Computed values

Calculations on the (110) surface plane of MoZrO₄ (I4₁/amd) (3.5 Å thick film) with PBEsol (remark: doubtful) yield a surface energy of 1.02 J/m^2.
With PBEsol, we obtain for the (100) surface plane of CuWTi (P4/nmm) (7.8 Å thick film) a surface energy of 2.98 J/m^2.
Calculations on the (100) surface plane of Nb₂ZrN (P4/nmm) (4.9 Å thick film) with PBEsol yield a surface energy of 2.50 J/m^2.
With r2SCAN+D4, we obtain for the (001) surface plane of ZnBaCl₄ (Pbcn) (10.2 Å thick film) a surface energy of 0.28 J/m^2.
With BEEF-vdW, we obtain for the (11-20) surface plane of Ga₄N₃P (R3m) (8.3 Å thick film) (remark: doubtful: it includes the strain energy of another functional's geometry) a surface energy of 0.81 J/m^2.
Calculations on the (100) surface of MnAl3 (P42/mnm) (12.4 Å film) with PBEsol yield a surface energy of 1.88 J/m^2.
With MACE-MPA-0 (machine-learned potential), we obtain for the (001) surface of LaSbO4 (I41/a) (8.7 Å film) a surface energy of 0.74 J/m^2.
With LDA, we obtain for the (110) surface of Ru3CoNiAl5 (P4mm) (4.2 Å film) (remark: doubtful: it includes the strain energy of another functional's geometry) a surface energy of 2.77 J/m^2.
With r2SCAN+SOC, we obtain for the (100) surface plane of BiZnSrSb (I4/mmm) (9.0 Å thick film) (remark: doubtful: it includes the strain energy of another functional's geometry) a surface energy of 0.46 J/m^2.
Calculations on the (11-20) surface plane of HfGa₂CdO₆ (P-3m1) (6.8 Å thick film) with HISS (remark: doubtful: it includes the strain energy of another functional's geometry) yield a surface energy of 0.91 J/m^2.
Calculations on the (110) surface of Y4AgAl3 (P4/mmm) (5.0 Å film) with PET-MAD-S 1.6 (machine-learned potential) yield a surface energy of 1.15 J/m^2.
With PBEsol, we obtain for the (0001) surface plane of Ni₉PtMn₂ (P-3m1) (18.4 Å thick film) a surface energy of 2.35 J/m^2.